crystal; system; theory; remark; result
clean Ag(111); ordered monolayer of the alkyne C6H10 (R-C≡CH → RCC* + ½ H2, R = butyl); optB88-vdW on rev-vdW-DF2 geometries; this kind of calculation missed its lab check; surface coverage that minimizes the energy per molecule (out of 3.97, 4.63 and 5.56) 3.97 molecules/nm²
bare wurtzite ZnO(10-10); ordered monolayer of the amine C12H27N (R-NH2 → RNH2*, R = dodecyl); rev-vdW-DF2; this kind of calculation missed its lab check; surface coverage that minimizes the energy per molecule (out of 2.98, 3.98 and 4.47) 2.98 molecules/nm²
clean Co(0001); ordered monolayer of the thiol C11H22S (R-SH → RS* + ½ H2, R = undec-10-enyl); r2SCAN+rVV10 on rev-vdW-DF2 geometries; this kind of calculation missed its lab check; surface coverage that minimizes the energy per molecule (out of 3.81, 4.76 and 5.44) 3.81 molecules/nm²
unmodified HfO2(001) in the monoclinic phase; ordered monolayer of the carboxylic acid C12H22O2 (R-COOH → RCOO* + H*, R = undec-10-enyl, H* on a surface anion); rev-vdW-DF2; "this kind of calculation missed its lab check; at one density or more, includes a rearrangement of the surface"; surface density that minimises the energy per molecule, of the two values 2.53 and 3.79 2.53 molecules/nm²
bare θ-TaN(0001), ending in Ta; ordered monolayer of the amine C12H27N (R-NH2 → RNH2*, R = dodecyl); rev-vdW-DF2; this kind of calculation missed its lab check; surface coverage that minimizes the energy per molecule (out of 3.84, 4.48 and 5.38) 3.84 molecules/nm²
bare GaN(10-10) surface; ordered monolayer of the sulfonic acid C18H38O3S (R-SO3H → RSO3* + H*, R = octadecyl, H* on a surface anion); r2SCAN+rVV10 on rev-vdW-DF2 geometries; this kind of calculation missed its lab check; surface coverage that minimizes the energy per molecule (out of 2.43, 3.04 and 4.06) 2.43 molecules/nm²
bare Rh(111); ordered monolayer of the amine C18H39N (R-NH2 → RNH2*, R = octadecyl); optB88-vdW on rev-vdW-DF2 geometries; this kind of calculation missed its lab check; surface coverage that minimizes the energy per molecule (out of 4.02, 4.6 and 5.36) 4.02 molecules/nm²
bare (1-102) surface of α-Al2O3; ordered monolayer of the sulfonic acid C6H6O3S (R-SO3H → RSO3* + H*, R = phenyl, H* on a surface anion); BEEF-vdW on rev-vdW-DF2 geometries; this kind of calculation missed its lab check; surface density that minimises the energy per molecule, of the two values 2.74 and 4.11 2.74 molecules/nm²